[r²SCAN-D4//ωB97X-D3(BJ)] gas-phase ion-pair formation e⁻ + ZrCl3(OMe) → ZrCl2(OMe)⁺ + Cl⁻ + e⁻ (remark: not checked against measurements): thermochemical threshold energy at 0 K = 8.53 eV
[ωB97M-V//ωB97X-D3(BJ)] the gas-phase ion-pair formation e⁻ + WH5 → WH4⁺ + H⁻ + e⁻ (remark: not checked against measurements): thermochemical threshold energy at 0 K = 10.42 eV
[B2GP-PLYP-D3(BJ)//ωB97X-D3(BJ)] dissociative electron attachment to gas-phase Si(SiH3)Cl forming SiH3⁻ and SiCl (remark: not checked against measurements): thermochemical threshold energy at 0 K = 1.14 eV
[PBE0-D3(BJ)//ωB97X-D3(BJ)] gas-phase dissociative ionization e⁻ + dmap → (CH3)2NCH2CHCH3 + O⁺ + 2 e⁻, parent molecule: 1-dimethylamino-2-propoxyl radical (remark: not checked against measurements): thermochemical threshold energy at 0 K = 17.90 eV
[B2GP-PLYP-D3(BJ)//ωB97X-D3(BJ)] gas-phase dissociative electron attachment e⁻ + GeMe(NMe2) → Ge(NMe2) + CH3⁻ (remark: not checked against measurements): thermochemical threshold energy at 0 K = 2.70 eV
[B2GP-PLYP-D3(BJ)//ωB97X-D3(BJ)] dissociative electron attachment to gas-phase BF(OH)2 forming OH⁻ and BF(OH) (remark: not checked against measurements): thermochemical threshold energy at 0 K = 4.54 eV
[CCSD(T)//ωB97X-D3(BJ)] gas-phase electron-impact dissociative ionization AsCl2(NCO) + e⁻ → Cl⁺ + AsCl(NCO) + 2e⁻ (remark: not checked against measurements): thermochemical threshold energy at 0 K = 16.07 eV
[CCSD(T)//ωB97X-D3(BJ)] gas-phase InCl3⁺ production via e⁻ + InCl3(PH3) → InCl3⁺ + PH3 + 2e⁻ (remark: not checked against measurements): thermochemical threshold energy at 0 K = 11.80 eV
[PBE0-D3(BJ)//ωB97X-D3(BJ)] gas-phase dissociative ionization e⁻ + Mn(iPr-amd) → Mn⁺ + iPr-amd + 2 e⁻, iPr-amd: N,N'-diisopropylacetamidinato (remark: not checked against measurements): thermochemical threshold energy at 0 K = 10.05 eV
[r²SCAN-D4//ωB97X-D3(BJ)] gas-phase electron-impact dissociative ionization BH(OH) + e⁻ → H⁺ + B(OH) + 2e⁻ (remark: not checked against measurements): thermochemical threshold energy at 0 K = 16.24 eV
[PBE0-D3(BJ)//ωB97X-D3(BJ)] gas-phase dissociative electron attachment e⁻ + ZrCl4(NHMe2) → ZrCl3(NHMe2) + Cl⁻ (remark: not checked against measurements): thermochemical threshold energy at 0 K = 1.14 eV
[ωB97M-V//ωB97X-D3(BJ)] dissociation of an isolated NbOCl3 molecule into NbOCl2 and Cl⁻ upon capture of a free electron (remark: not checked against measurements): thermochemical threshold energy at 0 K = 0.81 eV